Computed values

Calculations on tetragonal strontium titanium nitride SrTiN2 (P4/nmm) with r²SCAN yield a lowest optical vibration at Γ of 112 cm⁻¹ and a highest vibration at Γ, without the longitudinal shift of 816 cm⁻¹. With r2SCAN+U, we obtain for orthorhombic FeO(OH) (Pnma) a density of 3.59 g/cm³ and an energy above competing phases of 63 meV/atom. As measured, it has a density of 4.37 g/cm³ (goethite). Calculations on Sr2H3(NH2) (Imm2) with r²SCAN yield a net magnetic moment of 0.00 μB per atom. With r2SCAN+rVV10, we obtain for orthorhombic gold thallium phosphide Au2TlP2 (Cmcm) a calculated band gap of 0.00 eV.